{"compound": "La2Pd4Zn3", "space_group": "Cmce, no. 64", "method": "r2SCAN", "Im ε_inter at ħω = 0.5 eV": 76, "Im ε_inter at ħω = 0.75 eV": 59, "Im ε_inter at ħω = 1 eV": 39, "Im ε_inter at ħω = 1.25 eV": 29, "Im ε_inter at ħω = 1.5 eV": 21, "Im ε_inter at ħω = 2 eV": 17}
{"compound": "Bi2Ta3S6", "space_group": "P63/mcm, no. 193", "method": "HSE06", "theoretical Eg (with SOC) [eV]": 0.00}
{"compound": "Nb3NiB7", "space_group": "Cmcm", "method": "r2SCAN", "density of electronic states at εF [per eV per atom]": 0.33}
{"compound": "Na2Ni7O14", "space_group": "P-1, no. 2", "method": "r2SCAN+U", "E_above_hull [meV atom⁻¹]": 47, "ρ [g/cc]": 4.23}
{"compound": "Sr2Au3GaAl4", "space_group": "P-4m2, no. 115", "method": "r2SCAN", "bulk modulus B0 [GPa]": 79}
{"compound": "BaAgTaS4", "space_group": "P21/m, no. 11", "method": "r2SCAN+rVV10", "mh* (7° from a*) [m_e]": 1.0, "hole effective mass along the b axis [m_e]": 2.2, "hole eff. mass (7° from c) [m_e]": 3.0}
{"compound": "NaPbClF2", "space_group": "Cmcm, no. 63", "method": "HSE06", "theoretical smallest direct gap [eV]": 5.68, "theoretical Eg (with SOC) [eV]": 4.86, "theoretical lowest direct bandgap including spin-orbit interaction [eV]": 5.24}
{"compound": "Tl2PO3", "space_group": "Pbca", "method": "r2SCAN", "electron band mass [m_e]": 0.95}